First-principles data

We ran PBEsol on a (100)-oriented surface of Co2ZrSi2 (I4/mmm, tetragonal) (3.7 Å thick layer) and found that its average nearest-neighbor distance is 2.309 Å, its vertical distance between the film's topmost and bottommost nuclei is 2.456 Å and its shortest interatomic distance is 2.213 Å.
When a (110)-oriented surface of HfTi2Fe (P4/mmm, tetragonal) (6.3 Å thick layer) is calculated with LDA (remark: doubtful), the average nearest-neighbor distance is 2.522 Å, the vertical distance between the film's topmost and bottommost nuclei is 4.198 Å and the shortest interatomic distance is 2.383 Å.